Simulation summary

r2SCAN meta-GGA run on LaPt2In3 intermetallic [P6/mmm] finished: mean Bader atomic volume of lanthanum = 23.9 Å3, mean Bader atomic volume of platinum = 24.0 Å3, mean Bader atomic volume of indium = 20.5 Å3
r2SCAN meta-GGA run on Sc8Ni2Rh intermetallic [C2/m] finished: mean Bader atomic volume of scandium = 13.8 Å3, mean Bader atomic volume of nickel = 33.0 Å3, mean Bader atomic volume of rhodium = 40.4 Å3
r2SCAN meta-GGA run on Ag3Zn6Al intermetallic [P2_1/m] finished: mean Bader atomic volume of silver = 18.0 Å3, mean Bader atomic volume of zinc = 14.1 Å3, mean Bader atomic volume of aluminum = 12.6 Å3
r²SCAN+U run on BaMnF4 [I4/mcm] finished: mean Bader atomic volume of barium = 23.3 Å3, mean Bader atomic volume of manganese = 12.3 Å3, mean Bader atomic volume of fluorine = 16.1 Å3
r2SCAN meta-GGA run on CuInGa intermetallic [F-43m] finished: mean Bader atomic volume of copper = 15.7 Å3, mean Bader atomic volume of indium = 20.8 Å3, mean Bader atomic volume of gallium = 18.7 Å3
r2SCAN meta-GGA run on SrRhZn2 [Cmcm] finished: mean Bader atomic volume of strontium = 20.4 Å3, mean Bader atomic volume of rhodium = 24.1 Å3, mean Bader atomic volume of zinc = 20.1 Å3
r2SCAN meta-GGA run on SnSO4 [P2_1/c] finished: mean Bader atomic volume of tin = 23.4 Å3, mean Bader atomic volume of sulfur = 3.5 Å3, mean Bader atomic volume of oxygen = 15.8 Å3
r2SCAN meta-GGA run on lanthanum nickel arsenide La2Ni3As4 [P-4m2] finished: mean Bader atomic volume of lanthanum = 20.9 Å3, mean Bader atomic volume of nickel = 13.3 Å3, mean Bader atomic volume of arsenic = 21.6 Å3
r2SCAN meta-GGA run on sodium copper arsenide Na2CuAs [Cmcm] finished: mean Bader atomic volume of sodium = 10.2 Å3, mean Bader atomic volume of copper = 22.9 Å3, mean Bader atomic volume of arsenic = 39.5 Å3
r2SCAN meta-GGA run on Mn7Ru6 intermetallic [C2] finished: mean Bader atomic volume of manganese = 10.6 Å3, mean Bader atomic volume of ruthenium = 16.3 Å3
r²SCAN+rVV10 run on RhPaTe2 [P21/m] finished: mean Bader atomic volume of rhodium = 19.2 Å3, mean Bader atomic volume of protactinium = 20.4 Å3, mean Bader atomic volume of tellurium = 38.2 Å3
r²SCAN+U run on Fe2PdP4O14 [P2_1/c] finished: mean Bader atomic volume of iron = 7.5 Å3, mean Bader atomic volume of palladium = 20.0 Å3, mean Bader atomic volume of phosphorus = 2.8 Å3, mean Bader atomic volume of oxygen = 15.7 Å3